Computed values

r²SCAN predicts that SrPd3Tl2 (P6/mmm) has a D(E_F) of 0.24 per eV per atom.
r²SCAN gives YZrS (P4/nmm) a D(E_F) of 0.43 per eV per atom.
r2SCAN+rVV10 predicts that In2SnSb3 (Cc) has a D(E_F) of 0.33 per eV per atom.
r²SCAN gives Ti5FeIr6 (Immm) a D(E_F) of 0.45 per eV per atom.
r²SCAN predicts that Sr3Ag4In2 (C2/m) has a D(E_F) of 0.61 per eV per atom.
r2SCAN+rVV10 predicts that Cs3Ag2BaBr9 (P-3m1) has a D(E_F) of 0.30 per eV per atom.
r²SCAN predicts that Y2CoGa4Ge2 (I4/mmm) has a D(E_F) of 0.22 per eV per atom.
r²SCAN gives Y8Ru3Pt2 (Cmmm) a D(E_F) of 0.52 per eV per atom.
r2SCAN+rVV10 gives Ba3UTe7 (Imm2) a D(E_F) of 0.043 per eV per atom.
r²SCAN gives Hf2NbZn (P4/mmm) a D(E_F) of 1.06 per eV per atom.
r²SCAN predicts that HoFeC2 (Amm2) has a D(E_F) of 0.38 per eV per atom.
r2SCAN+rVV10 predicts that LaYC (P3m1) has a D(E_F) of 0.69 per eV per atom.
r²SCAN gives LaAu9Sn2 (R-3m) a D(E_F) of 0.42 per eV per atom.
r2SCAN+rVV10 gives PbPdNpSe3 (P2_1/m) a D(E_F) of 0.095 per eV per atom.
r²SCAN gives Pu2TcIn (P4/mmm) a D(E_F) of 1.19 per eV per atom.
r²SCAN gives Pt3Cu5 (C2/m) a D(E_F) of 0.49 per eV per atom.
r²SCAN predicts that BaLaPd2In4 (Amm2) has a D(E_F) of 0.55 per eV per atom.
r²SCAN gives TbCu4In (F-43m) a D(E_F) of 0.035 per eV per atom.
r²SCAN predicts that Ti2Cr3Si (P63/mmc) has a D(E_F) of 0.89 per eV per atom.
r²SCAN predicts that BaAg2Zn (R-3m) has a D(E_F) of 0.49 per eV per atom.
r²SCAN predicts that ScMn4Al8 (I4/mmm) has a D(E_F) of 0.28 per eV per atom.
r²SCAN gives AgZn6Ga8 (R-3) a D(E_F) of 0.33 per eV per atom.
r²SCAN gives TiV2Cr2 (Cmcm) a D(E_F) of 0.99 per eV per atom.
r²SCAN gives LaCuSb (P-6m2) a D(E_F) of 0.73 per eV per atom.